Calculated properties

## tetragonal titanium trialuminide [I4/mmm, tetragonal], anti-site disordering, D0_22 structure, long-range order parameter S = 0.50 (S = 1 fully ordered, S = 0 random), ferromagnetic initial moments, static lattice, direction-averaged
r2SCAN + Kubo-Greenwood on PBEsol geometries results
remark: not checked against measurements; a cell changed shape, which a film might not allow; this functional tends to overestimate metals' moments; relaxed without spin
residual resistivity of one spin channel alone (spin parallel to the starting moments): 300 μΩ cm
residual resistivity of one spin channel alone (spin antiparallel to the starting moments): 290 μΩ cm

## Co [P63/mmc], randomly placed interstitial B atoms, 12.0 per 100 lattice sites, begun with parallel moments, atoms at rest, averaged over directions
PBEsol + Kubo-Greenwood results
remark: not checked against measurements; functionals differ widely on it; from only two cells; many defects may have changed form on relaxing; a cell changed shape, which a film might not allow
residual resistivity of one spin channel alone (spin parallel to the starting moments): 66 μΩ cm
residual resistivity of one spin channel alone (spin antiparallel to the starting moments): 190 μΩ cm

## orthorhombic titanium monosilicide [Pnma, orthorhombic], anti-site disordering, Bragg–Williams S = 0.75 (1 perfect order, 0 complete disorder), ferromagnetic initial moments, no thermal vibrations, orientationally averaged
PBEsol + Kubo-Greenwood results
remark: not checked against measurements; may be somewhat high, as the method gives the perfect crystal a resistivity too; the host has few or slow carriers, so it may be off severalfold; the lattice partly rebuilt itself on relaxing; a cell changed shape, which a film might not allow; relaxed without spin
residual resistivity of one spin channel alone (spin parallel to the starting moments): 370 μΩ cm
residual resistivity of one spin channel alone (spin antiparallel to the starting moments): 370 μΩ cm

## Ni5Al3 in amorphous form, melt-quenched, ferromagnetic initial moments, static lattice
LDA + Kubo-Greenwood on PBEsol geometries results
remark: the same calculation in PBEsol missed its lab check on glasses; a learned potential made the glass
residual resistivity of one spin channel alone (spin parallel to the starting moments): 170 μΩ cm
residual resistivity of one spin channel alone (spin antiparallel to the starting moments): 170 μΩ cm

## amorphous Cr3Si, melt-quenched, begun with parallel moments, atoms at rest
LDA + Kubo-Greenwood on PBEsol geometries results
remark: the same calculation in PBEsol missed its lab check on glasses; from only one cell; a learned potential made the glass
residual resistivity of one spin channel alone (spin parallel to the starting moments): 280 μΩ cm
residual resistivity of one spin channel alone (spin antiparallel to the starting moments): 280 μΩ cm

## tetragonal vanadium trialuminide [I4/mmm, tetragonal], anti-site disordering, D0_22 structure, long-range order parameter S = 0.75 (S = 1 fully ordered, S = 0 random), ferromagnetic initial moments, static lattice, direction-averaged
LDA + Kubo-Greenwood on PBEsol geometries results
remark: not checked against measurements; unreliable and perhaps mostly an artifact, as the method gives even the perfect crystal a sizable resistivity; the host has few or slow carriers, so it may be off severalfold
residual resistivity of one spin channel alone (spin parallel to the starting moments): 500 μΩ cm
residual resistivity of one spin channel alone (spin antiparallel to the starting moments): 500 μΩ cm

## tetragonal Ru2Al3 [I4/mmm, tetragonal], random distribution of Ru on the Al sublattice, 3.0 per 100 lattice sites, i.e. 5% of the Al sublattice, ferromagnetic initialization, static lattice, directionally averaged
r2SCAN + Kubo-Greenwood on PBEsol geometries results
remark: over 15% unsure, as the sampled cells differ; some moments ended antiparallel, which may not be the lowest order; this functional tends to overestimate metals' moments; relaxed without spin
residual resistivity of one spin channel alone (spin parallel to the starting moments): 210 μΩ cm
residual resistivity of one spin channel alone (spin antiparallel to the starting moments): 250 μΩ cm